DFT results

LaSn$_{2}$ [I4$_{1}$/amd, No. 141] / LDA (remark: without LO-TO splitting) / highest zone-center phonon frequency: 175 cm⁻¹
NaAl$_{2}$S$_{3}$I [Cm, No. 8], under biaxial strain of -0.75% in the (001) plane / r²SCAN / longest distance from Na to its first shell of neighbours: 2.787 Å / strain normal to the (001) plane: 0.526 %
TaPdSi [P$\bar{6}$2m, No. 189] / PBEsol (remark: doubtful) / resistivity from phonons at 300 K (in the basal plane): 235.6 μΩ cm / resistivity from phonons at 300 K (along c): 149.4 μΩ cm / electron-phonon coupling constant λ: 1.506 / electrons' mean free path at 300 K: 1.113 nm
CuAl$_{3}$ [C2/m, No. 12] / PET-MAD-S 1.6 (machine-learned potential) / formation energy: -0.06 eV per atom
Si$_{3}$CO$_{8}$ [C2, No. 5] / r²SCAN / mean electron effective mass: 0.51 electron masses
MgHfN2 [R-3m], -0.5% uniaxial strain along [0001] / r²SCAN / volume: 11.1 Å³ per atom
LaY$_{5}$Mo$_{2}$O$_{12}$ [P1, No. 1] / HISS / net magnetic moment: 0.30 μB per atom
SrPt2GaAl [I-4m2] / PBEsol / formation energy: -0.88 eV per atom
Pt$_{2}$InF$_{8}$ [C2/m, No. 12] / r²SCAN / calculated band gap: 0.00 eV
Cs2Ag2Cd2Te3Se [C2] / r²SCAN (remark: doubtful) / hole mass (harmonic mean over directions): 0.505 m_e
YGaH$_{6}$ [R$\bar{3}$m, No. 166] / LDA / calculated band gap: 0.00 eV
Ba$_{2}$SiGeO$_{6}$ [Fm$\bar{3}$m, No. 225] / r²SCAN (remark: doubtful: two programs disagree under PBEsol) / lowest optical phonon at the zone centre (negative if imaginary): -185.6 cm⁻¹